We ran r²SCAN on HSE06 geometries on a Ta–Sc defect pair (TaHf–ScHf) in ferroelectric orthorhombic HfO2 (charge +1, spin 1/2, about C1 symmetry, nucleus: Sc with 7 O at 2.10 to 2.30 Å, part of the defect, 2.15 Å from the atom with the most spin) (remark: the electron may be partly the host's own) and found that its net spin on the atom (in its Voronoi cell) is -0.013 electrons.
When a vacancy–Hf defect pair (VO–HfAl) in corundum (Al2O3) (charge -1, spin 1, about C1 symmetry, nucleus: Hf with 5 O at 2.09 to 2.40 Å, part of the defect and with the most spin) is calculated with HSE06 (remark: the ground state is unsure), the net spin on the atom (in its Voronoi cell) is 0.970 electrons, the net s spin on the atom (in its PAW sphere) is 0.006 electrons, the net p spin on the atom (in its PAW sphere) is 0.022 electrons and the net d spin on the atom (in its PAW sphere) is 0.757 electrons.
When Hf-site Sb (SbHf) in hafnon (HfSiO4) (charge -2, spin 1/2, about D2d symmetry, nucleus: Si with 4 O at 1.61 to 1.63 Å, 3.66 Å from the atom with the most spin, mean of 4 alike) is calculated with r²SCAN on HSE06 geometries (remark: this charge is never the stable one), the net spin on the atom (in its Voronoi cell) is 0.000 electrons.
When a Ga–As defect pair (GaAs–AsGa) in gallium arsenide GaAs (charge +1, spin 1/2, about Cs symmetry, nucleus: As with 4 Ga at 2.45 to 2.46 Å, 8.0 Å from the atom with the most spin, mean of 2 alike) is calculated with PBEsol on HSE06 geometries (remark: probably depends on the cell's size; sensitive to the k-mesh), the net spin on the atom (in its Voronoi cell) is 0.024 electrons.
When a N–N defect pair (NO–NO) in orthorhombic N2 O1 Si2 [Cmc2_1, No. 36] (charge +1, spin 1/2, about Cs symmetry, nucleus: Si with 1 O at 1.62 Å and 3 N at 1.72 to 1.75 Å, 5.59 Å from the atom with the most spin, mean of 2 alike) is calculated with HSE06, the net spin on the atom (in its Voronoi cell) is 0.001 electrons.
We ran r²SCAN on HSE06 geometries on a vacancy–Hf defect pair (VIn–HfIn) in monoclinic indium gallium zinc oxide InGaZnO4 [P2/m, No. 10] (Ga and Zn ordered in rows, charge -1, spin 1/2, on the In site with 6 O at a mean 2.19 Å and the In site with 6 O at a mean 2.19 Å, about C1 symmetry, nucleus: In with 6 O at 2.11 to 2.26 Å, 3.99 Å from the atom with the most spin) and found that its net spin on the atom (in its Voronoi cell) is 0.000 electrons.
We ran r²SCAN on HSE06 geometries on Y-site Zn (ZnY) in bixbyite Y2O3 (charge +1, spin 1, on the Y site with 6 O at a mean 2.28 Å, about C2 symmetry, nucleus: Y with 6 O at 2.21 to 2.34 Å, 2.34 Å from the atom with the most spin, mean of 2 alike) (remark: a lower, rearranged state exists) and found that its net spin on the atom (in its Voronoi cell) is -0.008 electrons.
When a F–Nb defect pair (F_i–Nb_Zr) in monoclinic ZrO2 (charge -2, spin 1, about C1 symmetry, nucleus: Zr with 7 O at 2.03 to 2.30 Å, 3.39 Å from the atom with the most spin) is calculated with r²SCAN on HSE06 geometries, the net spin on the atom (in its Voronoi cell) is 0.011 electrons.